Computed values

- Ti$_{3}$Pd$_{5}$ (P4/mmm, #123), $\mathrm{Cr_{Ti}}$ defect (next to 10 Pd and 4 Ti), substitution level 1/12: PBEsol+DMFT largest lasting magnetic moment of any d shell in the paramagnetic regime 4.045 Bohr magnetons, largest equal-time local magnetic moment of any d shell 4.184 Bohr magnetons
- Ni2Cu (I41/amd), (001) surface, 5.2 Å film: PBEsol+DMFT largest lasting magnetic moment of any d shell in the paramagnetic regime 0.707 Bohr magnetons, largest equal-time local magnetic moment of any d shell 1.028 Bohr magnetons, mass enhancement m*/m 4.848
- Mg$_{2}$CoZn$_{3}$ (R$\bar{3}$m, #166), $\mathrm{Mg_{Co}}^{0}$ defect, 24-atom supercell: PBEsol+DMFT largest lasting magnetic moment of any d shell in the paramagnetic regime 0.235 Bohr magnetons, largest equal-time local magnetic moment of any d shell 1.286 Bohr magnetons
- hcp elemental iron (P6$_{3}$/mmc, #194), $\mathrm{Be_{Fe}}$ defect, substitution level 1/36: PBEsol+DMFT largest lasting magnetic moment of any d shell in the paramagnetic regime 1.733 Bohr magnetons, largest equal-time local magnetic moment of any d shell 2.388 Bohr magnetons
- Ta$_{3}$MoC$_{4}$ (Pm$\bar{3}$m, #221): PBEsol+DMFT largest lasting magnetic moment of any d shell in the paramagnetic regime 0.176 Bohr magnetons, largest equal-time local magnetic moment of any d shell 1.745 Bohr magnetons, mass enhancement m*/m 1.069
- triiron aluminide (Fe$_{3}$Al) (Fm$\bar{3}$m, #225), $\mathrm{Co_{Fe}}$ defect (next to 8 Fe), substitution level 1/24: PBEsol+DMFT largest lasting magnetic moment of any d shell in the paramagnetic regime 2.299 Bohr magnetons, largest equal-time local magnetic moment of any d shell 2.600 Bohr magnetons
- Ni3Sn-type Ti$_{3}$In, $\mathrm{Zn_{In}}$ defect, substitution level 1/6: PBEsol+DMFT largest lasting magnetic moment of any d shell in the paramagnetic regime 0.272 Bohr magnetons, largest equal-time local magnetic moment of any d shell 1.701 Bohr magnetons
- Ta$_{2}$PdS$_{6}$ (C2/m, #12), $\mathrm{Ge_{S}}$ defect (site 3 of 3), substitution level 1/18: PBEsol+DMFT largest lasting magnetic moment of any d shell in the paramagnetic regime 0.000 Bohr magnetons, largest equal-time local magnetic moment of any d shell 0.855 Bohr magnetons
- ZrNbFe$_{2}$Co$_{2}$ (Imm2, #44): PBEsol+DMFT largest lasting magnetic moment of any d shell in the paramagnetic regime 0.698 Bohr magnetons, largest equal-time local magnetic moment of any d shell 1.930 Bohr magnetons, mass enhancement m*/m 1.670
- TlCr$_{3}$Se$_{5}$ (P$\bar{1}$, #2), $\mathrm{Ni_{Cr}}$ defect (site 3 of 4), substitution level 1/12: PBEsol+DMFT largest lasting magnetic moment of any d shell in the paramagnetic regime 3.141 Bohr magnetons, largest equal-time local magnetic moment of any d shell 3.376 Bohr magnetons
- (10$\bar{1}$0) TaFeB surface (P$\bar{6}$2m, #189), 10.2 Å thick layer: PBEsol+DMFT largest lasting magnetic moment of any d shell in the paramagnetic regime 0.499 Bohr magnetons, largest equal-time local magnetic moment of any d shell 1.879 Bohr magnetons, mass enhancement m*/m 1.467
- Ni2SnSb (Pmmn): PBEsol+DMFT largest lasting magnetic moment of any d shell in the paramagnetic regime 0.055 Bohr magnetons, largest equal-time local magnetic moment of any d shell 0.965 Bohr magnetons, mass enhancement m*/m 1.223